According to G0W0@ωB97X-D3(BJ)//ωB97X-D3(BJ), gaseous GeO (name: germanium monoxide) (remark: not checked against measurements) has an EB of occupied level 4 (numbered from the HOMO, degenerate levels grouped) of 27.9 eV.